When a BaF2(111)/GeSe(001) stack is calculated with r2SCAN+rVV10, the ideal work of separation (W_sep) is 0.179 J m⁻², the minimum atom–atom distance between film and substrate is 2.81 Å and the interface dipole potential is -0.105 eV.
When the InP(111)A/InSe(0001) (P6_3/mmc) interface, lattice match 2 is calculated with r2SCAN+rVV10 with HSE06 band edges, the valence-band offset (InP minus InSe) is 1.01 eV and the conduction-band offset (InP minus InSe) is 1.27 eV.
We ran r²SCAN on a Hf6PtAlSb(10-10) slab (P-6) and found that its surface energy σ is 1.89 J m⁻².
When Ni2In3(10-10)/hexagonal GaN(10-10) is calculated with r2SCAN+rVV10 with HSE06 band edges (remark: this method failed a lab check: a barrier's change between two metals on one substrate), the n-SBH is 1.50 eV and the p-SBH is 1.70 eV.
We ran r2SCAN+rVV10 on a Zr3AlN(001)/AlN(10-10) stack and found that its minimum atom–atom distance between film and substrate is 1.95 Å and its interface dipole potential is 0.313 eV.
When Nb on In2AsP(001) is calculated with r2SCAN with HSE06 band edges (remark: this method failed a lab check: a barrier's change between two contacts on one III–V crystal; this method failed a lab check: a barrier's change between two nitrides or other such compounds on Si or Ge), the n-SBH is 0.0299 eV and the p-SBH is 0.721 eV.
We ran r2SCAN+rVV10 with HSE06 band edges on monolayer MoSeS stacked on monolayer WTe2 and found that its conduction-band offset (MoSeS minus WTe2) is -0.698 eV.
When the a-HfSiO4–Ag interface is calculated with r²SCAN (remark: a learned potential made the glass; this method failed a lab check: effective work function on HfO₂), the effective workfunction Φ_eff is 4.17 eV.
When Ca(111) on SrF2(111) (fluorite structure) is calculated with r2SCAN+rVV10, the interfacial separation is 2.29 Å.
We ran r2SCAN+rVV10 with HSE06 band edges on P-3m1 MgBr2(0001) on Fd-3m Si(111) and found that its valence-band offset (MgBr2 minus Si) is -2.85 eV and its conduction-band offset (MgBr2 minus Si) is 1.49 eV.
We ran r2SCAN+rVV10 on a GdAlO3(001)/BiAlO3(11-20) stack and found that its minimum atom–atom distance between film and substrate is 1.87 Å.
We ran r2SCAN+rVV10 on a SrO(100)/Y2MoO6(010) stack and found that its ideal work of separation (W_sep) is 1.04 J m⁻², its minimum atom–atom distance between film and substrate is 2.30 Å and its interface dipole potential is -2.84 eV.
We ran r2SCAN+rVV10 on P41212 SiO2(101) on P63/mmc MoSe2(0001) and found that its ideal work of separation (W_sep) is 0.345 J m⁻², its minimum atom–atom distance between film and substrate is 2.60 Å and its interface dipole potential is 1.95 eV.
We ran r2SCAN+rVV10 on Co(0001) deposited on Y2SiO5(001) and found that its interfacial separation is 1.48 Å.
We ran r2SCAN+rVV10 with HSE06 band edges on P42/mbc SeO2(100) on P3221 SiO2(10-10) and found that its valence-band offset (SeO2 minus SiO2) is 1.95 eV and its conduction-band offset (SeO2 minus SiO2) is -0.895 eV.
When a HfRu(110)/InF3(01-12) stack is calculated with r2SCAN+rVV10 (remark: this method failed a lab check: work of separation), the ideal work of separation (W_sep) is 2.10 J m⁻².
When MnFe5RhPt (P4mm) is calculated with r²SCAN, the largest atomic magnetic moment is 3.96 μB, the net magnetization is 2.20 T, the magnitude of the spin polarisation of the Fermi-level density of states is 36 % and the FM stabilisation energy against the most favourable competing order is 15 meV per magnetic atom.
We ran r2SCAN+rVV10 on a BaSnO3(100)/AlNbO4(001) stack and found that its ideal work of separation (W_sep) is 1.27 J m⁻², its minimum atom–atom distance between film and substrate is 1.96 Å and its interface dipole potential is -0.444 eV.
We ran r2SCAN+rVV10 on monolayer Mo0.75W0.25Se2 stacked on monolayer MoTe2 and found that its binding energy between the layers is 17.2 meV/Å^2, its interlayer spacing is 3.72 Å and its interface dipole energy is 0.0355 eV.
We ran r²SCAN on Au on amorphous HfO2 (remark: a learned potential made the glass) and found that its vacuum work function of the separated metal slab is 5.12 eV and its work per unit area to separate the interface without relaxation is 0.464 J m⁻².
When Fm-3m SrO(100) on P-3m1 Cs2PtC2(10-10) is calculated with r2SCAN+rVV10, the ideal work of separation (W_sep) is 0.234 J m⁻², the minimum atom–atom distance between film and substrate is 3.24 Å and the interface dipole potential is 0.668 eV.
When a MoSi2(110)/ScF3(110) stack, lattice match 2 is calculated with r2SCAN+rVV10, the minimum atom–atom distance between film and substrate is 2.20 Å and the interface dipole potential is -1.99 eV.
When F-43m LiZnN(100) on F-43m BeS(100), fit 2 is calculated with r2SCAN+rVV10 with HSE06 band edges, the valence-band offset (LiZnN minus BeS) is 1.49 eV and the conduction-band offset (LiZnN minus BeS) is -0.691 eV.
We ran r2SCAN+rVV10 with HSE06 band edges on the SrO(100)/SrMg2N2(0001) interface, lattice match 2 and found that its valence-band offset (SrO minus SrMg2N2) is -2.17 eV and its conduction-band offset (SrO minus SrMg2N2) is -0.341 eV.
Experimentally, SiO2 (amorphous, fused silica) has a bulk modulus of 36.9 GPa (Corning 7940). We ran r²SCAN on CHA-type SiO2 and found that its compression modulus is 68 GPa.
When a MoC(10-10)/BaSnO3(100) stack is calculated with r2SCAN+rVV10, the minimum atom–atom distance between film and substrate is 2.12 Å and the interface dipole potential is 1.03 eV.
We ran HSE06 + SOC on Si0.8125Ge0.1875/Si0.25Ge0.75 on Si0.75Ge0.25(001) and found that its conduction-band offset (Si0.25Ge0.75 minus Si0.8125Ge0.1875) is 0.283 eV, its valence-band offset (Si0.8125Ge0.1875 minus Si0.25Ge0.75) is -0.563 eV, its computed bandgap of Si0.8125Ge0.1875 is 1.01 eV and its computed bandgap of Si0.25Ge0.75 is 0.728 eV.
We ran r2SCAN+rVV10 on P-3m1 PdTe2(0001) on Fm-3m HgF2(111) and found that its minimum atom–atom distance between film and substrate is 2.98 Å and its interface dipole potential is -1.39 eV.
When Al0.25Ga0.75N/In0.1875Ga0.8125N, coherently strained to (10−10)-oriented ZnO is calculated with HSE06 + SOC (remark: this method failed a lab check: barrier for holes), the valence-band offset (Al0.25Ga0.75N minus In0.1875Ga0.8125N) is -0.319 eV.
We ran r2SCAN+rVV10 with HSE06 band edges on the KMgF3(110)/SiO2(100) (P4_12_12) interface and found that its valence-band offset (KMgF3 minus SiO2) is -0.921 eV and its conduction-band offset (KMgF3 minus SiO2) is 1.32 eV.
When Fm-3m CaF2(110) on F-43m CdSe(110) is calculated with r2SCAN+rVV10 with HSE06 band edges, the valence-band offset (CaF2 minus CdSe) is -3.63 eV and the conduction-band offset (CaF2 minus CdSe) is 4.48 eV.
When the MgF2(100)/CsF(100) interface is calculated with r2SCAN+rVV10 with HSE06 band edges, the valence-band offset (MgF2 minus CsF) is -2.26 eV and the conduction-band offset (MgF2 minus CsF) is 0.0237 eV.